DFT results

formula; symmetry; system; functional; calculated band gap [eV]; experiment
Ge1 N8 Si1 Sn1 Zn4 Zr1; P1; -; DFT (LDA); 1.92; -
wurtzite AlAs(11-20); -; thickness t = 12.0 Å; PBE0@PBE; 2.87; bulk AlAs (F-43m): band gap 2.17 eV (300 K)
BiSbSeTe2; R3m; sheet, 2 layers; r2SCAN+D3(BJ); 0.61; -
Mg3 O4 Zn1; Cmmm; -; HSE06@PBE; 5.29; -
Mo1 Re1 S2 Te2(110); Imm2; thickness t = 5.0 Å; DFT-PBE; 0.00; -
pyrite-type PdSb2; -; -; DFT-PBEsol; 0.00; band gap 0 eV (a metal, no gap)
Al1 P1; C2/m; -; DFT-PBEsol; 0.59; Al1 P1 (F-43m): band gap 2.45 eV (300 K)
TaSe2; P63/mmc; sheet, 4 layers; rVV10; 0.00; bulk TaSe2 (2H, P63/mmc): band gap 0 eV (a metal, no gap)